| Crystal | Space group | Theory | Magnetic moment [μ_B/atom] |
|---|---|---|---|
| As3 Cs2 Mo3 | P-6m2, No. 187 | DFT-r2SCAN | 0.00 |
| Al2 In1 Ni5 | Cmmm, No. 65 | DFT-r2SCAN | 0.00 |